compound; space group; case; functional; volume [Å³/atom]
ZrMgNa₂SeS₃; C2/m, #12; C2/m site ordering, fraction of unlike pairs = 44%; PET-OMAD-S (machine-learned potential); 20.5
Al₂InP₂As; Imm2, #44; -; PET-OMAD-S (machine-learned potential); 22.8